compound & symmetry & system & functional & remark & result \\
\hline
AlH(CH3)2F + RuF4 → Ru(CH3)F4 + AlH(CH3)F reaction with all species adsorbed on Al/Ru-terminated RuAl(110) & - & - & RPBE//rev-vdW-DF2 & only an estimate, as no saddle converged & activation barrier from the separately adsorbed reactants 1.21 eV \\
amorphous Ga-Zn mixed oxide with a molar Ga-to-Zn ratio of 5:1 & - & O atom (neighbours Ga at 1.84 Å (which has 4 O), Ga at 1.87 Å (4 O), Ga at 1.97 Å (5 O); 3.14 Å from the defect) at an O vacancy (charge +2; the missing O was bonded to 3 Ga; nearest metals Ga at 1.5 Å, Ga at 2.0 Å, Ga at 2.8 Å, Ga at 3.0 Å and Ga at 3.4 Å), smeared by 1 eV, energy axis anchored to the peak position measured for ZnO & r²SCAN with a full core hole & such values missed their lab check; a learned potential made the glass & onset of the O K-edge absorption (where the cross-section reaches 0.25 Mb) 532.94 eV; centroid of the O K-edge absorption (over 528 to 548 eV) 538.81 eV; peak energy of the O K-edge absorption (1st of 3 peaks) 534.5 eV; peak energy of the O K-edge absorption (2nd of 3 peaks) 537.8 eV; peak energy of the O K-edge absorption (3rd of 3 peaks) 540.0 eV \\
diamond (carbon) & - & Mg-vacancy complex (VC–MgC), ground-state structure at each charge state q & DD-r²SCAN & - & lowest principal value of the elastic dipole (positive if it expands the crystal) (charge -2, Fermi level at the valence band top) 0.9 eV; middle principal value of the elastic dipole (positive if it expands the crystal) (charge -2, Fermi level at the valence band top) 27.6 eV; highest principal value of the elastic dipole (positive if it expands the crystal) (charge -2, Fermi level at the valence band top) 27.6 eV \\
detachment of the CH$_2$CHCHCHCHCH ring from Ru(cyclo[CH$_2$CHCHCHCHCH])(CO)$_3$* on Ru(10$\bar{1}$1), with the ring and Ru(CO)$_3$ both remaining adsorbed & - & - & harmonic transition-state theory on optB88-vdW//rev-vdW-DF2 & the same calculation in rev-vdW-DF2 missed its lab check on barriers; an adsorbate's ring lies on the surface, and has nearly left its metal; the barrier may be too low, as DFT didn't follow the whole path; the barrier may be far too high, as the path may not begin at the reactant's lowest pose & log10 of the forward rate constant in s⁻¹ (200 °C) 8.8; log10 of the forward rate constant in s⁻¹ (300 °C) 9.6; log10 of the forward rate constant in s⁻¹ (400 °C) 10.2 \\
clean adatom-bearing Si(111)-2×2 & - & band of the antisymmetric As-H stretch of AsH2 bonded to Si (one mode per cell) at the reacting site after the step AsH3(g) → AsH2* + H* (at an adatom and the nearest rest atom (bare Si and bare Si)), 1.5 nm² supercell & PBEsol & not checked against measurements; the product may have lower forms & infrared intensity (per cell, field normal to the surface) 0.0 km/mol \\
AlSb & F-43m & Ge on Al's site at the Al core of the 30° Shockley partial, Burgers vector 1/6⟨112⟩, line along ⟨110⟩, glide plane (111), core structure: glide set, with its core atoms paired along the line, one defect per 17.5 Å of line & r2SCAN & - & distance from Ge to its nearest atom (in the bulk, charge +1) 2.68 Å; Löwdin charge of Ge (in the bulk, charge +1) -0.04 e \\
C-type yttria & - & Ge–Ca complex (GeY–CaY), ground-state structure at each charge state q & HSE06 & not checked against measurements & relaxation volume (charge +1, Fermi level at the valence band top) -5.6 Å³; relaxation volume (charge +1, Fermi level at the conduction band bottom) -1.0 Å³ \\
Ge4Se3S & P-1 & Sn on S's site, an ordered alloy & G0W0 from r²SCAN + r²SCAN+rVV10 relaxation energies & a charge may not be stable; not converged with the cell's size; not checked against measurements & transition level above valence band (+4/+2) 0.15 eV \\
β-gallium(III) oxide & - & Ca–C complex (CaGa–CO), ground-state structure at each charge state q & HSE06 & the supercell may bias an open shell's anisotropy; not checked against measurements & change in formation energy at a hydrostatic volume change of -1.5% (charge 0) 238 meV; change in formation energy at a hydrostatic volume change of +1.5% (charge 0) -242 meV; change in formation energy at -2% biaxial strain in the (001) plane (charge 0) 414 meV; change in formation energy at +2% biaxial strain in the (001) plane (charge 0) -421 meV; change in formation energy at -1% strain under uniaxial stress along [100] (charge 0) 15 meV; change in formation energy at +1% strain under uniaxial stress along [100] (charge 0) -11 meV \\
amorphous In-Ga mixed oxide with a molar In-to-Ga ratio of 1:5 & - & In atom (with a share of the trapped electrons; neighbours O at 2.17, 2.21, 2.24, 2.32 and 2.33 Å; nearest metal Ga at 2.66 Å; 1.94 Å from the defect) at an O vacancy holding one H (charge -1; as H on metal; the missing O was bonded to 1 In and 2 Ga; nearest metals Ga at 1.7 Å, In at 1.9 Å, Ga at 2.1 Å, Ga at 3.1 Å and Ga at 3.6 Å) & LAK on r²SCAN geometries & such values missed their lab check, which had only other elements; a learned potential made the glass; metals trap two of the electrons, and in HSE06 such forms are almost never as stable as charge +1 & quadrupole coupling C_Q of ¹¹⁵In -251 MHz; field-gradient asymmetry η 0.48 \\
an N vacancy with added H near the interface of Al2O3 on GaN(0001) & - & 4.1 Å into the GaN from interface 1, the Ga face, (0001), of GaN against Al2O3 & HISS & one site in one model; one charge is only metastable; the passivant doesn't stay bonded at the defect; its depth differs with its charge; the same calculation in HSE06 missed its lab check & transition level above valence band of GaN (+3/+2) -0.65 eV \\
HfC & Fm-3m & B trapped at a vacancy of C, B next to 6 Hf & r2SCAN & rough, from a coarse k-mesh & relaxation volume 2.4 Å³ \\
m-zirconium dioxide & - & Ti–F complex (TiZr–FO), ground-state structure at each charge state q & HSE06 & not checked against measurements & lowest principal value of the elastic dipole (positive if it expands the crystal) (charge +1, Fermi level at the valence band top) -11.7 eV; middle principal value of the elastic dipole (positive if it expands the crystal) (charge +1, Fermi level at the valence band top) -4.8 eV; highest principal value of the elastic dipole (positive if it expands the crystal) (charge +1, Fermi level at the valence band top) -3.5 eV \\
bare Ir(111) & - & band of the C-H stretch of CH3 bonded to O (the 2nd highest in wavenumber of 3 such; one mode per cell) at the reacting site before the step OMe* + H* → MeOH (earlier: MeOH dissociates at a bond to H), 1.0 nm² cell & rev-vdW-DF2 & - & mean length of the stretching bonds 1.117 Å \\
bare tetragonal SrTiO3(001), SrO-ended & - & ordered monolayer of the thiol C6H6S (R-SH → RS* + H*, R = phenyl, H* on a surface anion), molecules packed at 4.95 per nm², 3 to a cell & optB88-vdW on rev-vdW-DF2 geometries & this kind of calculation missed its lab check; such changes were mostly too negative; protons moved, so the layer isn't quite the equation's product & change in work function on coating (the step in the vacuum level, with no band bending) 2.30 eV \\
sapphire (aluminum oxide) & - & F–Ca complex (FO–CaAl), charge +1, spin 1/2, about C1 symmetry, nucleus: F with 2 Al at 1.83 to 1.99 Å and 1 Ca at 2.10 Å, part of the defect, 5.73 Å from the atom with the most spin & r²SCAN on HSE06 geometries & - & net spin on the atom (in its Voronoi cell) 0.000 electrons \\